Calculated properties

Crystal	System	Method	Remark	Result
amorphous In-Ga oxide (In:Ga = 2:1)	Ga atom (bonded to 5 O; 3.71 Å from the defect) at an O vacancy holding one H (charge -1; as H on metal; the missing O was bonded to 2 In and 2 Ga; nearest metals In at 1.9 Å, Ga at 1.9 Å, Ga at 2.1 Å, In at 2.6 Å and Ga at 3.5 Å)	r²SCAN	such values missed their lab check; a learned potential made the glass; metals trap two of the electrons, and in HSE06 such forms are almost never as stable as charge +1	⁷¹Ga NMR quadrupolar coupling parameter C_Q 27.2 MHz; electric field gradient asymmetry parameter 0.53
c-silicon	zinc–cobalt defect pair (Zn_Si–Co_i), charge -1, spin 1, about C3v symmetry, nucleus: Co with 1 Zn at 2.40 Å and 9 Si at 2.48 to 2.78 Å, part of the defect and with the most spin	r2SCAN on HSE06 geometries	transition-metal guests' couplings missed their lab check; the orbital term is left out, and may be large; in a test radical the isotropic part was over 25% off the all-electron value	isotropic hyperfine coupling constant of ⁵⁹Co -100 MHz; anisotropic ⁵⁹Co hyperfine parameter b (A∥ = a + 2b) 10.8 MHz